formula; symmetry; system; method; remark; result
the gas-phase dissociative ionization e⁻ + SnF2(OH) → SnF2⁺ + OH + 2 e⁻; -; -; r2SCAN-D4//ωB97X-D3(BJ); not checked against measurements; Eth (thermochemical, 0 K) 12.60 eV
polar orthorhombic (Pca21) ZrO2 with Se on 6.25% of the anion sites; -; stress-free, Zr32O60Se4 cell; HSE; not checked against measurements; theoretical bandgap energy (counting any defect levels) 3.23 eV
Si(100)-(2×1), with one OH and one H on each dimer, and every OH on the same side of the row; -; band of the bend of SiH bonded to three Si (8 modes per cell), 1.2 nm² cell; GGA-PBEsol; "not checked against measurements; rough, from few k-points"; IIR per cell (in-plane, x + y) 2200 km/mol
hydrogenated amorphous silicon carbonitride (SiCN:H) with 39% H (modelled as Si36N22C28H54); -; reaction Si-C + HCl → Si-Cl + H-C of one molecule with one Si-C bond, at one 1.92 Å bond picked for a low transition state, with the attacked Si bonded to 2 N and 2 C, and the leaving C to 1 H and 3 Si at angles of 93°, 102° and 146° to the bond; PBE0-D3(BJ) on r2SCAN+rVV10 geometries; the glass is a bond-switching model; "theoretical gamma-point energy gap of the simulation cell before exposure to the molecule 5.49 eV; theoretical Eg (supercell, Γ, pre-reaction complex) 5.51 eV; theoretical Γ–Γ gap of the periodic cell in the product configuration 5.44 eV"
reaction Mo(CH2CHCH2)Cp(CO)* → MoCp(CO)* + CH2CHCH2* on Mo(110); -; -; rev-vdW-DF2; this method missed its lab check; reaction barrier measured from the adsorbed reactant 0.28 eV
methylated amorphous SiO2 (a model of SiOCH), with 2.8 Si-CH3 and 1.4 OH per nm²; -; "reaction BuCCH → C6H9* + H* (by C-H scission, opening one of the surface's Si-O bonds; BuCCH = 1-hexyne), 1.45 nm² cell"; HSE06-D3(BJ)//r2SCAN+rVV10; "not checked against measurements; one patch of a glass that a learned potential made; the slab may have a lower form"; reaction energy from the separated reactants to the adsorbed products, with the surface annealed -0.51 eV
bare W(110) slab; -; "reaction Ru(tmm)(CO)3 → Ru(tmm)(CO)2* + CO* (Ru(tmm)(CO)3 = tricarbonyl(trimethylenemethane)ruthenium) at a full inhibitor layer of acetic acid (bound by AcOH → C2H3O2* + ½ H2; 7.4 per nm²), less one molecule per cell,, 1.48 nm² cell, gas at 10 Pa"; transition-state theory on optB88-vdW//r2SCAN+rVV10; "not checked against measurements; a lower path may exist; an unconfirmed saddle; the inhibitors move aside, over an unknown barrier; with estimated vibrations"; "log10(net TOF / s⁻¹) at 150 °C, without competing reactions -24.1; log10(net TOF / s⁻¹) at 250 °C, without competing reactions -20.1; log10(net TOF / s⁻¹) at 350 °C, without competing reactions -17.4"
gas-phase reaction SnH(NMe2)3 → Sn(NMe2)3 + H; -; -; r2SCAN-D4//PBE0-D3(BJ); -; BDE_298 247.1 kJ/mol
gaseous FeCp(CO); -; name: carbonyl(cyclopentadienyl)iron; ωB97M-V without VV10//ωB97X-D3(BJ); not checked against measurements; mean static electronic polarizability ⟨α⟩ 15.0 Å3
the gas-phase ion-pair formation e⁻ + Hf(tBu)Cl3 → Hf(tBu)Cl2⁺ (rearranged) + Cl⁻ + e⁻; -; -; B2GP-PLYP-D3(BJ)//ωB97X-D3(BJ); not checked against measurements; Eth (thermochemical, 0 K) 8.41 eV
non-crystalline In–Ga–Zn oxide with [In]:[Ga]:[Zn] = 2:2:1; -; O atom (bonded to 2 In and 1 Ga at 1.85 to 2.17 Å), defect-free, quenched sample 4; HSE06 on r2SCAN geometries; "such values missed their lab check; a learned potential made the glass"; ¹⁷O quadrupolar coupling constant C_Q 5.43 MHz
hexagonal AlTi2N; P63/mmc; H bound to the Al vacancy, H next to 3 Ti; PBEsol on rescaled r2SCAN geometries; not checked against measurements; "interstitial H–vacancy binding energy without zero-point correction (positive = attractive) 1.12 eV; trapping energy of interstitial hydrogen at the vacancy (positive if trapping is favourable, including r2SCAN zero-point energy) 1.08 eV"
the gas-phase ion-pair formation e⁻ + RhBr(CO)3 → Rh(CO)3⁺ + Br⁻ + e⁻; -; -; CCSD(T)//ωB97X-D3(BJ); not checked against measurements; Eth (thermochemical, 0 K) 7.41 eV
gaseous InH2(NMe3)⁻; -; anion of: dihydrido(trimethylamine)indium; ωB97M-V//ωB97X-D3(BJ); -; GS spin multiplicity 1
cleavage of the Sn–O bond by aqueous OH⁻ in the Sn(OH)3-OSn(OH)3 cluster model of SnO2; -; 3 further explicit waters, etchant at 1 mol/L, hydrolysis; ωB97M-V/SMD//B3LYP-D4; "this method missed its lab check; the metal has fewer neighbors than in many solids, so may react far more easily than its film; the metal may hold too few waters; ωB97M-V's barriers on metals are below measured ones; forms with a further bridge, which can be much lower, were left out"; "Gibbs free energy barrier at 25 °C (largest rise from the reactants or any preceding minimum) 43.9 kJ/mol; per-bond log10 TST rate (rate in s⁻¹) for 1 M etchant at T = 25 °C 5.1"
β-Si3N4(0001) with NH2 and NH coverages of 6.0 and 6.0 nm⁻²; -; "band of the Si-N stretch of NH2 bonded to Si (mixed with the motion of the slab's own bonds; one mode per cell) at the reacting site after the step N-H* + SiMe2(NMe2)2 → N-SiMe(NMe2)2* + CH4, 1.5 nm² cell"; r2SCAN+rVV10; "such values missed their lab check in r2SCAN+rVV10; the product may have lower forms"; "vibrational frequency in the harmonic approximation 849 1/cm; harmonic frequency of the deuterated isotopologue (D replacing H) 812 1/cm"